{"formula": "CH3 on C2H5/Ru(0001) at a precoverage of 5.9 C2H5/nm²", "case": "slab cell with a surface area of 1.02 nm²", "xc": "rev-vdW-DF2", "adsorbate net charge from Bader charge analysis [e]": -0.29, "ΔΦ_ads [eV]": 0.14, "largest harmonic frequency of the adsorbed species [cm⁻¹]": 3011}
{"formula": "Ru(CO)4/RuAl(100) (Al termination, CH3 precoverage 5.6 nm⁻²)", "case": "slab cell with a surface area of 1.07 nm²", "xc": "rev-vdW-DF2", "remark": "the layer rearranges into a higher form than its reference, and a lower one may exist", "adsorbate net charge from Bader charge analysis [e]": -2.06, "ΔΦ_ads [eV]": 0.38, "largest harmonic frequency of the adsorbed species [cm⁻¹]": 2022}
{"formula": "COOH adsorbate on Ir(111) precovered with acetylacetonate (acac) at an areal density of 1.9 nm⁻²", "case": "1.61 nm² cell, acac: acetylacetonate", "xc": "rev-vdW-DF2", "adsorbate net charge from Bader charge analysis [e]": -0.26, "ΔΦ_ads [eV]": 0.12, "largest harmonic frequency of the adsorbed species [cm⁻¹]": 3129}
{"formula": "Al(C2H5)3 adsorbed on Al-terminated θ-CuAl2(001) precovered with 2.2 Me-amd per nm²", "case": "1.83 nm² cell, Me-amd: N,N'-dimethylacetamidinate", "xc": "rev-vdW-DF2", "remark": "the surface itself rearranges; the layer has a lower arrangement that the search missed", "adsorbate net charge from Bader charge analysis [e]": -0.28, "ΔΦ_ads [eV]": 0.45, "largest harmonic frequency of the adsorbed species [cm⁻¹]": 2963}
{"formula": "adsorption structure of SiH2Cl2 on bare, non-hydroxylated m-WO3(001)", "case": "molecularly adsorbed at 0.92 per nm²", "xc": "r²SCAN+rVV10", "remark": "at best metastable, as a reacted form is lower in r2SCAN+rVV10", "Q_Bader(adsorbate), net [e]": 0.06, "E_vac(after adsorption) − E_vac(before adsorption) [eV]": -0.29}
{"formula": "Si3H8 adsorbed on Co/Si-terminated CoSi(100) precovered with 1.9 (Cp) per nm²", "case": "1.56 nm² cell", "xc": "rev-vdW-DF2", "remark": "an adsorbate has partly split; an adsorbed state may be short-lived; it may split as it lands", "adsorbate net charge from Bader charge analysis [e]": -0.13, "ΔΦ_ads [eV]": 0.12, "largest harmonic frequency of the adsorbed species [cm⁻¹]": 2117}
{"formula": "SiClN(CH3)2 adsorbed on Si-terminated HfSi(210) (axes b < c < a)", "xc": "rev-vdW-DF2", "adsorbate net charge from Bader charge analysis [e]": -0.45, "ΔΦ (after minus before adsorption) at one adsorbate per 1.07 nm² [eV]": -0.14, "largest harmonic frequency of the adsorbed species [cm⁻¹]": 3018}
{"formula": "α-cristobalite SiO2(101) with 4.9 OCH3 per nm² and adsorbed HBr", "case": "molecularly adsorbed at 0.61 per nm²", "xc": "r²SCAN+rVV10", "remark": "distant slab atoms move, so it may depend on the cell's size; at best metastable, as a reacted form is lower in r2SCAN+rVV10", "Q_Bader(adsorbate), net [e]": -0.04, "E_vac(after adsorption) − E_vac(before adsorption) [eV]": 0.39}
{"formula": "Mo(CO)6 on fluorinated bixbyite In2O3(111) (3.4 bridging F/nm²)", "case": "molecularly adsorbed at 0.56 per nm²", "xc": "r²SCAN+rVV10", "Q_Bader(adsorbate), net [e]": -0.01, "E_vac(after adsorption) − E_vac(before adsorption) [eV]": -0.37}
{"formula": "CH2C(CH2)NH2 on the Ni/Si-terminated NiSi(010) surface (b < a < c setting)", "xc": "rev-vdW-DF2", "adsorbate net charge from Bader charge analysis [e]": -0.62, "ΔΦ (after minus before adsorption) at one adsorbate per 1.16 nm² [eV]": -1.00, "largest harmonic frequency of the adsorbed species [cm⁻¹]": 3463}
{"formula": "SiH3SiH2SiH2/NiSi2(111) (Si termination, CO precoverage 7.8 nm⁻²)", "case": "slab cell with a surface area of 1.15 nm²", "xc": "rev-vdW-DF2", "remark": "an adsorbed state may be short-lived; the layer has a lower arrangement that the search missed; the layer is metastable", "adsorbate net charge from Bader charge analysis [e]": 0.20, "ΔΦ_ads [eV]": -0.32, "largest harmonic frequency of the adsorbed species [cm⁻¹]": 2196}
{"formula": "O3* on rutile GeO2(110) fluorinated with 5.6 on-top and 5.6 bridging F per nm²", "case": "molecularly adsorbed at 0.93 per nm²", "xc": "r²SCAN+rVV10", "Q_Bader(adsorbate), net [e]": 0.01, "E_vac(after adsorption) − E_vac(before adsorption) [eV]": -0.23}
{"formula": "CHCCH adsorbed on Hf/N-terminated HfN(100)", "xc": "rev-vdW-DF2", "adsorbate net charge from Bader charge analysis [e]": -1.15, "ΔΦ (after minus before adsorption) at one adsorbate per 1.03 nm² [eV]": 0.59, "largest harmonic frequency of the adsorbed species [cm⁻¹]": 3025}
{"formula": "HNMe2 adsorbed on a free monolayer of MoSe2", "case": "molecularly adsorbed at 0.66 per nm²", "xc": "r²SCAN+rVV10", "Q_Bader(adsorbate), net [e]": 0.03, "E_vac(after adsorption) − E_vac(before adsorption) [eV]": -0.35}
{"formula": "SiH2Cl adsorbed on Si-terminated CoSi2(111) precovered with 9.0 Cl per nm²", "case": "slab cell with a surface area of 1.12 nm²", "xc": "rev-vdW-DF2", "remark": "may include a further rebuilding of the surface", "adsorbate net charge from Bader charge analysis [e]": 0.03, "ΔΦ_ads [eV]": -0.33, "largest harmonic frequency of the adsorbed species [cm⁻¹]": 2136}
{"formula": "adsorbed I atom on CO-precovered Rh(111), CO precoverage 9.9 × 10¹⁴ cm⁻²", "case": "slab cell with a surface area of 1.01 nm²", "xc": "rev-vdW-DF2", "adsorbate net charge from Bader charge analysis [e]": 0.13, "ΔΦ_ads [eV]": -0.44, "largest harmonic frequency of the adsorbed species [cm⁻¹]": 128}
{"formula": "SiH2I2 on an otherwise clean Ni(111) surface", "case": "molecularly adsorbed at 1.20 per nm²", "xc": "r²SCAN+rVV10", "remark": "at best metastable, as a reacted form is lower in r2SCAN+rVV10", "Q_Bader(adsorbate), net [e]": 0.05, "change in work function on adsorption (ΔΦ) [eV]": -1.27, "absolute Hirshfeld spin moment of the adsorbate [Bohr magnetons]": 0.03}
{"formula": "H2 adsorbed on bare In0.5Ga0.5As(110)", "case": "coverage 0.69 per nm², intact", "xc": "r²SCAN+rVV10", "remark": "the alloy is an ordered stand-in", "Q_Bader(adsorbate), net [e]": -0.01, "E_vac(after adsorption) − E_vac(before adsorption) [eV]": -0.05}
{"formula": "C2H6 adsorbed on bare Pd(111)", "case": "coverage 0.95 per nm², intact", "xc": "r²SCAN+rVV10", "Q_Bader(adsorbate), net [e]": 0.01, "change in work function on adsorption (ΔΦ) [eV]": -0.35}
{"formula": "H2O on F-precovered Mo(321) (10.8 F/nm²)", "case": "slab cell with a surface area of 1.11 nm²", "xc": "rev-vdW-DF2", "adsorbate net charge from Bader charge analysis [e]": 0.05, "ΔΦ_ads [eV]": -0.67, "largest harmonic frequency of the adsorbed species [cm⁻¹]": 3727}
{"formula": "BCl3 adsorbed on amorphous Si3N4 with 4.3 F and 4.3 NH per nm²", "case": "coverage 0.86 per nm², intact", "xc": "r²SCAN+rVV10", "remark": "one small patch, and a learned potential made the glass; the surface is metastable, as it has a lower form", "Q_Bader(adsorbate), net [e]": -0.04, "E_vac(after adsorption) − E_vac(before adsorption) [eV]": 1.39}
{"formula": "NH3 adsorbed on Ru/Si-terminated CsCl-type RuSi(110) precovered with 6.2 N per nm²", "case": "0.97 nm² cell", "xc": "rev-vdW-DF2", "remark": "the surface itself rearranges", "adsorbate net charge from Bader charge analysis [e]": 0.03, "ΔΦ_ads [eV]": -1.59, "largest harmonic frequency of the adsorbed species [cm⁻¹]": 3437}
{"formula": "SiH3SiH2 adsorbed on Si-terminated NbSi2(10-12) precovered with 6.5 Br per nm²", "case": "slab cell with a surface area of 1.53 nm²", "xc": "rev-vdW-DF2", "remark": "the surface itself rearranges; the layer rearranges into a higher form than its reference, and a lower one may exist; an adsorbed state may be short-lived", "adsorbate net charge from Bader charge analysis [e]": -0.36, "ΔΦ_ads [eV]": 0.04, "largest harmonic frequency of the adsorbed species [cm⁻¹]": 2211}
{"formula": "Zr(CH3C(CH2)CH3)F3 adsorbed on Al-terminated D023-ZrAl3(110)", "xc": "rev-vdW-DF2", "adsorbate net charge from Bader charge analysis [e]": -1.78, "ΔΦ (after minus before adsorption) at one adsorbate per 1.47 nm² [eV]": -0.12, "largest harmonic frequency of the adsorbed species [cm⁻¹]": 2993}